First-principles data

## hydroxylated α-quartz SiO2(0001) with 9.7 geminal silanols per nm², etch step (*O)2Si(OH)2 + HF(g) + NH3(g) → (*O)SiF(OH)2 + *OH + NH3(g) (HF breaking the Si-O back bond, with NH3 as the proton's relay), 1.44 nm² slab cell
r²SCAN+rVV10 results
Si-F distance of the newly formed bond in the product: 1.59 angstrom
O-H distance of the newly formed bond in the product: 0.97 angstrom

## (100) silicon with a 2×1 dimer reconstruction and every dimer atom singly F-terminated, etch step (*Si)2(*SiF)SiF + HF(g) → (*Si)2SiF2 + *SiHF (HF breaking the Si-Si dimer bond; doped with P; P in place of a subsurface Si, two bonds from the site), A_cell = 1.18 nm²
r²SCAN+rVV10 results
remark: a state is metallic, and so sensitive to the k-mesh; for very heavy doping, and the dopant's effect is uncertain by about 0.1 eV
product Si-F bond length (new bond): 1.59 angstrom
product Si-H bond length (new bond): 1.47 angstrom